According to r2SCAN meta-GGA, Hg(OH)F [P212121] has a calculated Kane energy EP of the lowest direct interband transition of 0.07 eV.

According to r2SCAN+rVV10, beta-AgO₃V [Cm] has a calculated Kane energy EP of the lowest direct interband transition of 0.01 eV.

According to r2SCAN+rVV10, rhombohedral ordered Mg₀.₅Hg₀.₅Te [R3m] has a calculated Kane energy EP of the lowest direct interband transition of 7.72 eV.

At the r2SCAN meta-GGA level, orthorhombic KNaSe [Pnma] shows a calculated Kane energy EP of the lowest direct interband transition of 2.47 eV.